Calculated properties

| crystal | symmetry | system | method | remark | result |
|---|---|---|---|---|---|
| Nb10Sn7 | P-31m | Ga substituting for Sn (6-fold site), 1 in 14 | r²SCAN | - | a 8.233 angstrom; lattice parameter c 5.616 angstrom; doped-site bond distance d_avg, averaged over the 6 nearest neighbours 2.599 angstrom; relative change in volume per atom -1.216 % |
| Hf2SnSSe5 | #8 | ultrathin sheet, 2L | rVV10 | - | energy of cleavage 0.39 J m⁻² |
| PbCdBr2I2 | #12 | ultrathin sheet, 1-layer | PBEsol+D3(BJ) | - | electron affinity (EA) 3.49 eV |
| Pt4Ag5 | #139 | zinc atom occupying a platinum lattice site, 1 of 12 replaced | r²SCAN | - | average DOS within approximately ±0.4 eV of the Fermi level 0.479 states/eV per atom |
| Sc5As4Se | I4/m | neutral Sc vacancy (next to 5 As and 1 Se), 30-atom cell | r²SCAN | - | average DOS within approximately ±0.4 eV of the Fermi level 0.133 states/eV per atom |
| KRhSe2 | P-3m1 | (10-10) surface, 13.2 Å film | optB88-vdW | - | electron affinity (EA) 3.12 eV |
| CdHgAs4 | #22 | - | r²SCAN | - | density 6.583 g/cm3; average nearest-neighbor distance ⟨d_NN⟩ 2.536 angstrom; Cd–neighbour distance averaged over the 4 closest atoms 2.736 angstrom; Hg–neighbour distance averaged over the 4 closest atoms 2.740 angstrom |
| CsMnVCl6 | #149 | - | MACE-MPA-0 (machine-learned potential) | without LO-TO splitting | highest-frequency Γ mode without LO–TO splitting 299 cm⁻¹ |